DFT results

Compound, Space group, System, Functional, Remark, Result
tetragonal Ti₂FeIr₂PdAl₂, P-4m2, "(001) biaxial strain, ε = -2%", MN15-L, -, density of electronic states g(E) within roughly 0.2 eV on either side of the Fermi level 0.433 states/eV per atom; spin polarization P close to the Fermi level 4.70 %; maximum atom-resolved spin moment 2.355 μ_B
tetragonal BaCuGa₃, I4mm, in the BaCuSn₃ lattice, DFT-PBEsol, -, "density of electronic states g(E) within roughly 0.2 eV on either side of the Fermi level 0.556 states/eV per atom; orientationally averaged unscreened plasma frequency 4.865 eV; ωp (basal plane) 5.258 eV; ħω_p,c 3.961 eV; directionally averaged resistivity–mean free path product 13.82 10⁻¹⁶ Ω m²; ab-plane ρ × λ 11.96 10⁻¹⁶ Ω m²"
trigonal TiZrTaSe₆, P3m1, "(0001) biaxial strain, ε = -0.75%", r2SCAN-L, -, density of electronic states g(E) within roughly 0.2 eV on either side of the Fermi level 0.386 states/eV per atom
PdNiP, P-62m, on the lattice of PdNiAs, DFT-r2SCAN, -, density of electronic states g(E) within roughly 0.2 eV on either side of the Fermi level 0.654 states/eV per atom
tetragonal Pd₅Cu, P4/mmm, -, HISS, -, density of electronic states g(E) within roughly 0.2 eV on either side of the Fermi level 0.668 states/eV per atom
monoclinic RbAgAsCl₆, C2, in the KAgAsCl₆ lattice, optB88-vdW, "doubtful: the average over energy may be far from the value at the Fermi level itself, and can even change the other way", density of electronic states g(E) within roughly 0.2 eV on either side of the Fermi level 0.531 states/eV per atom
tetragonal BaRhGe₃, I4mm, -, MS2, -, density of electronic states g(E) within roughly 0.2 eV on either side of the Fermi level 0.375 states/eV per atom
cubic CdRuNiPb, F-43m, -, r2SCAN-L, -, density of electronic states g(E) within roughly 0.2 eV on either side of the Fermi level 0.696 states/eV per atom; mean Fermi speed 3.791 10⁵ m/s